SiHI adsorbed on the (10$\bar{1}$2) facet of NbSi$_2$ with Si as the terminating layer; rev-vdW-DF2; net adsorbate charge (Bader partitioning of the electron density) -0.40 e; Δφ on adsorption at 1.53 nm² per adsorbate 0.01 eV; upper end of the adsorbate's harmonic vibrational spectrum 1375 1/cm
SiHCl* on the Si-terminated hexagonal MoSi$_2$(10$\bar{1}$1) surface; rev-vdW-DF2; net adsorbate charge (Bader partitioning of the electron density) -0.06 e; Δφ on adsorption at 1.07 nm² per adsorbate 0.09 eV; upper end of the adsorbate's harmonic vibrational spectrum 2123 1/cm
cyclo-[C(C(CH)(CH$_3$))CHCHC(CH$_2$)CHCH] on Ru(0001); rev-vdW-DF2; net adsorbate charge (Bader partitioning of the electron density) -0.88 e; Δφ on adsorption at 1.59 nm² per adsorbate -0.90 eV; upper end of the adsorbate's harmonic vibrational spectrum 3085 1/cm
CF2 adsorbed on α-cristobalite SiO2(101) with 4.9 Si-CH3 per nm², coverage 0.61 per nm², intact; r²SCAN+rVV10 (remark: at best metastable, as a reacted form is lower in r2SCAN+rVV10); Bader net charge on the adsorbed molecule or its fragments -0.01 e; vacuum energy level shift on adsorption -0.03 eV
Si(nPr)(OMe)3 adsorbed on hydroxylated monoclinic HfO2(-111), with 2.3 terminal OH and 2.3 bridging OH per nm², coverage 0.76 per nm², intact; r²SCAN+rVV10; Bader net charge on the adsorbed molecule or its fragments 0.13 e; vacuum energy level shift on adsorption -0.54 eV
CoCp2 adsorbed on a free monolayer of MoS2, with one top S in 16 missing, coverage 0.72 per nm², intact; r²SCAN+rVV10 (remark: the gap nearly closes, so it's sensitive to the cell and method); Bader net charge on the adsorbed molecule or its fragments 0.75 e; vacuum energy level shift on adsorption -2.48 eV; magnitude of the net Hirshfeld spin moment on the adsorbate 0.12 μ_B
MoCl$_5$ adsorbed on the hydroxylated α-Al$_2$O$_3$ (0001) surface (15.3 bridging OH nm⁻²), intact molecule, surface coverage 0.73 nm^-2; r²SCAN+rVV10 (remark: at best metastable, as a reacted form is lower in r2SCAN+rVV10; a bond of the surface opens); Bader net charge on the adsorbed molecule or its fragments -0.32 e; vacuum energy level shift on adsorption 1.80 eV; magnitude of the net Hirshfeld spin moment on the adsorbate 1.02 μ_B
Al(CH2CHCH2)Cl adsorbed on Al/Co-terminated CoAl(110); rev-vdW-DF2; net adsorbate charge (Bader partitioning of the electron density) 0.24 e; Δφ on adsorption at 0.91 nm² per adsorbate -0.12 eV; upper end of the adsorbate's harmonic vibrational spectrum 3050 1/cm
acetylacetone (enol) adsorbed on amorphous Si2N2O with 1.7 NH2, 3.4 OH and 3.4 NH per nm², coverage 0.85 per nm², intact; r²SCAN+rVV10 (remark: one small patch, and a learned potential made the glass; the surface is metastable, as it has a lower form); Bader net charge on the adsorbed molecule or its fragments 0.02 e; vacuum energy level shift on adsorption -0.54 eV
EtOH adsorbed on bare NiAl(110), intact molecule, surface coverage 1.08 nm^-2; r²SCAN+rVV10; Bader net charge on the adsorbed molecule or its fragments -0.10 e; work function shift upon adsorption -1.23 eV
atomic Cl adsorbed on fluorinated wurtzite ZnO(10-10), with 11.9 F per nm², 0.75/nm² coverage; r²SCAN+rVV10 (remark: the gap nearly closes, so it's sensitive to the cell and method; the surface is metastable, as it has a lower form; a bond of the surface opens); Bader net charge on the adsorbed molecule or its fragments -0.57 e; vacuum energy level shift on adsorption 0.06 eV; magnitude of the net Hirshfeld spin moment on the adsorbate 0.01 μ_B
SiHCH$_3$ adsorbed on the (110) facet of Mo$_3$Si with Si as the terminating layer; rev-vdW-DF2 (remark: some starts fell apart, so it may be short-lived); net adsorbate charge (Bader partitioning of the electron density) -0.11 e; Δφ on adsorption at 1.35 nm² per adsorbate -0.37 eV; upper end of the adsorbate's harmonic vibrational spectrum 3041 1/cm
chain-C6 adsorbed on Si-terminated TaSi2(10-12), chain-C6: a chain of bare carbon atoms; rev-vdW-DF2; net adsorbate charge (Bader partitioning of the electron density) -5.84 e; Δφ on adsorption at 1.53 nm² per adsorbate 0.02 eV; upper end of the adsorbate's harmonic vibrational spectrum 1232 1/cm
PH$_3$ adsorbed on Si(100)-(2×1) with one OH and one H per dimer, all OH on the same side of the row, intact molecule, surface coverage 0.85 nm^-2; r²SCAN+rVV10; Bader net charge on the adsorbed molecule or its fragments 0.05 e; vacuum energy level shift on adsorption -0.09 eV
PhSH adsorbed on bare TiN(100), intact molecule, surface coverage 0.86 nm^-2; r²SCAN+rVV10; Bader net charge on the adsorbed molecule or its fragments -0.10 e; work function shift upon adsorption -0.26 eV
NH$_2$NH adsorbed on Ir(111) already carrying 3.9 NH adsorbates per square nanometre, 1.03 nm² surface supercell; rev-vdW-DF2 (remark: the layer has a lower arrangement that the search missed; the search may have missed a lower arrangement of the layer); net adsorbate charge (Bader partitioning of the electron density) -0.18 e; adsorbate-induced work function change -0.98 eV; upper end of the adsorbate's harmonic vibrational spectrum 3356 1/cm